DFT results

Within DFT-PBEsol, NiCuAl (Imma) (remark: without LO-TO splitting) is found to have a highest optical phonon frequency at Γ of 567 cm^-1.
Ga3ScSe4Te2 (C2) was studied in DFT-HSE06, where its calculated E_gap equals 0.00 eV.
Within DFT-PBEsol, PbVO2 (R-3m) (under uniaxial strain of +3% in the [1-100] direction) is found to have an average volume per atom of 14.3 Å³/atom.
Within DFT-r2SCAN, AgNiNb (P6_3/mmc) is found to have a ΔHf of 0.15 eV atom⁻¹.